Q: What does r²SCAN+rVV10 give for mixed H/F-terminated Si(100)-(2×1), made from the one-H-per-dimer-atom surface by replacing 0.8 H per nm² with F (1.18 nm² cell) (remark: from a provisional projection)?
A: The mean ICOHP of the intact back bonds to Si before the modification (surface Si bonded to 1 F of the added atoms) is -5.35 eV and the mean ICOHP of the intact back bonds to Si after the modification (surface Si bonded to 1 F of the added atoms) is -5.48 eV.